Computed values

Calculations on the gas-phase dissociative electron attachment e⁻ + PH2(NMe2) → PH(NMe2) + H⁻ with PBE0-D3(BJ)//ωB97X-D3(BJ) (remark: not checked against measurements) yield a reaction threshold energy from thermochemistry at 0 K of 2.40 eV.
With r2SCAN+rVV10//rev-vdW-DF2, we obtain for SiClOH* → SiOH* + Cl* on the Si-terminated Mo<sub>3</sub>Si(110) surface (remark: not checked against measurements) a reaction energy for separately adsorbed reactants and products of 0.09 eV.
With PBEsol on r2SCAN+rVV10 geometries, we obtain for a free-standing wurtzite (P6_3mc) AlN(0001) slab with 6 cation layers (2×2 slab, Cl⁻ on the positive side and H⁺ on the negative side, each at a coverage of 4 per 33 Å²) (remark: not checked against measurements; unsure, as the film's gap is nearly or fully closed in r2SCAN+rVV10; includes the effect of the field from its faces' net charge) a surface excess energy per unit area relative to the parent crystal and gaseous HCl at 0 K, averaged over both sides of 0.374 J/m^2, an excess energy over bulk wurtzite (space group P63mc) and isolated HCl at 0 K of 64.8 meV per cation and an adsorption energy ΔE<sub>ads</sub> of HCl on the bare slab, normalized per pair of surface charges added (negative if stabilizing) of -3.367 eV.
With r2SCAN+rVV10, we obtain for the reaction O-SiH3* + H2O → O-SiH2(OH)* + H2 (co-reactant's ligand exchange; following O-H* + SiH3(NiPr2) → O-SiH3* + HNiPr2; the grafted Si is bonded to one O of the surface) on amorphous SiO<sub>2</sub> surface with an OH density of 4.1 nm⁻² (cell cross-section 1.45 nm² parallel to the surface) (remark: this method missed its lab check on barriers; one patch of a glass that a learned potential made) an activation energy from the adsorbed state of 1.08 eV, a transition state energy with respect to the isolated reactants of 0.41 eV and a barrier for the back reaction of the adsorbed products of 1.77 eV.